First-principles data

Crystal; Space group; Functional; Average distance between Ca and its 5 nearest neighbours [angstrom]
CaMgC3; Pmn2_1; r2SCAN meta-GGA; 2.496